Calculated properties

formula, space group, system, functional, result
Mg2TaN3, C2/c, +0.75% uniaxial strain along [010], mBEEF, reciprocal of the direction-averaged inverse hole effective mass 0.608 m_0; strain energy 0.213 meV/atom; applied uniaxial stress (σ > 0 for tension) 0.980 GPa
ZnInGaSe3Te, P1, P1 order with 67% unlike pairs, EV93, reciprocal of the direction-averaged inverse hole effective mass 0.434 m_0